Calculated properties

| crystal | space group | system | method | result |
|---|---|---|---|---|
| BaZr4Tc3As | P4/nmm | - | r2SCAN | surface energy of the most stable facet and termination 0.24 J/m^2; Φ (lowest-energy face, lowest-energy termination) 2.28 eV |
| orthorhombic BaLaY4O8 | #26 | - | r2SCAN | surface energy of the most stable facet and termination 0.77 J/m^2; Φ (lowest-energy face, lowest-energy termination) 3.06 eV |
| tetragonal LaSc18Hf5N24 | #139 | - | r2SCAN | surface energy of the most stable facet and termination 0.83 J/m^2; Φ (lowest-energy face, lowest-energy termination) 1.17 eV |
| tetragonal W8TcSi | #129 | element: Si | r2SCAN | surface energy of the most stable facet and termination 2.16 J/m^2; Φ (lowest-energy face, lowest-energy termination) 4.89 eV; Si fraction of the lowest-energy surface in top view 39 % |
| LaHf2N3 | P63/mmc | - | r2SCAN | surface energy of the most stable facet and termination 1.70 J/m^2; Φ (lowest-energy face, lowest-energy termination) 3.11 eV |
| K2Sc12Ge3P2S10 | C2/m | - | r2SCAN | surface energy of the most stable facet and termination 0.35 J/m^2; Φ (lowest-energy face, lowest-energy termination) 0.97 eV |
| triclinic Ba3Sr2Sc4NbO13 | #2 | - | r2SCAN | surface energy of the most stable facet and termination 0.66 J/m^2 |
| tetragonal BaTa10W12As4 | #123 | - | r2SCAN+rVV10 | surface energy of the most stable facet and termination 0.86 J/m^2; Φ (lowest-energy face, lowest-energy termination) 2.00 eV |